Simulation summary

Crystal & System & Functional & Remark & k∥-conserving fraction of electron reflection & Fraction of electrons reflected into a different band \\
\hline
Al-terminated CsCl-type NiAl(100) with 6.9 N atoms per nm², deposited at random and annealed & mean of 2 samples, 131 Å² surface cell & r2SCAN & not checked against measurements & 0.29 & 0.17 \\
bcc Mo(110) with one adsorbed Mo atom per cell & 112 Å² surface cell & r2SCAN & not checked against measurements & 0.64 & 0.25 \\